Formula, Case, Method, Magnetisation integrated within the O's atomic spheres at t = 5.84 fs [Bohr magnetons], Magnetisation integrated within the O's atomic spheres at t = 12.24 fs [Bohr magnetons], Magnetisation integrated within the O's atomic spheres at t = 20.28 fs [Bohr magnetons], Magnetisation integrated within the O's atomic spheres at t = 32.16 fs [Bohr magnetons], Magnetisation integrated within the O's atomic spheres at t = 47.57 fs [Bohr magnetons], Magnetisation integrated within the O's atomic spheres at t = 63.66 fs [Bohr magnetons]
(001)-oriented fluorinated monoclinic HfO₂ with 7.6 bridging F per nm², "recoil ejection of O from the surface, θ = 50° from the outward normal, φ random over open azimuths, O with 2 O-Hf surface bonds sitting 0.21 Å beneath the highest atom, ER = 16.74 eV, 1.06 nm² cell, T = 0 K, one trajectory", r2SCAN molecular dynamics, 0.00, 0.00, 0.80, 1.04, 1.22, 1.30